Calculated properties

We ran PBEsol+SOC on TaW (Cm, no. 8) and found that its highest phonon energy is 26 meV.